Calculated properties

We ran DFT (r2SCAN) on ruthenium-99 Mössbauer spectra of Mn₆CoRu₅ [#71] and found that its mean isomer shift against Ru metal is -0.07 mm/s. We ran DFT (r2SCAN) on BaPd₂Si [#194] and found that its reflectance (450 nm) is 46 %, its reflectance (550 nm) is 44 %, its reflectance (633 nm) is 57 % and its reflectance (650 nm) is 60 %. We ran r2SCAN+rVV10 shifted to the HSE06 gap on Rb₂Cd₅As₄ [#63] and found that its calculated onset above band gap is 0.11 eV, its onset of direct absorption at 10 per μm is 1.59 eV, its direct absorption at 589 nm is 30 per μm and its efficiency of an ideal solar cell 0.5 μm thick by direct absorption is 9.3 %. We ran DFT (r2SCAN) on MoCr₂Ga [#40] and found that its electrons per atom (filled shells, Ga 4p) is 2.5 and its band centre from the Fermi level (filled shells, Ga 4p) is -3.34 eV.